compound & symmetry & system & functional & remark & substitution energy [eV] \\
\hline
Sr2SnO4 & Cmce & Ag substituting for Sr, 1 in 8 & vdW-DF & doubtful: it includes the strain energy of another functional's geometry & 6.95 \\
Cu3Au-type Pt3V & - & Ta on the Pt site, 1 in 24 & MS1 & doubtful: it includes the strain energy of another functional's geometry & -0.98 \\
Ge11Sn & R3 & In on the Sn site, 1 in 4 & r²SCAN & - & 0.29 \\
AgAlMo5Ru & Pmm2 & Cd on the Al site, 1 in 4 & optPBE-vdW & doubtful: it includes the strain energy of another functional's geometry & 2.16 \\
Ga7InN8 & Pm & O on the N site (site 7 of 8), 1 in 16 & PBEsol & - & -0.98 \\
Ga5In2P7 & Cm & Cd on the In site (site 2 of 2), 1 in 4 & SevenNet-l3i5 (machine-learned potential) & - & 0.52 \\
Fr2ZnTe2 & C2/c & As substituting for Te, 1 in 12 & N12 & - & 1.99 \\
Cs3HO8Se2 phase III & - & K on the Cs site (9-fold site), 1 in 6 & SOGGA & doubtful: it includes the strain energy of another functional's geometry & 0.29 \\
Br2INa & P63/mmc & Se on the Br site, 1 in 16 & r²SCAN & - & 1.60 \\
AsGa5In3P7 & Pmm2 & Pb on the Ga site (site 4 of 5), 1 in 10 & rev-vdW-DF2 & doubtful: it includes the strain energy of another functional's geometry & 1.77 \\
Zr5Sn3Si & P63/mcm & Sb substituting for Sn, 1 in 12 & PET-MAD-S 1.6 (machine-learned potential) & - & -0.47 \\
Ge8Si5Sn3 & Pm & Ga on the Si site (site 3 of 5), 1 in 10 & r²SCAN & - & -0.20 \\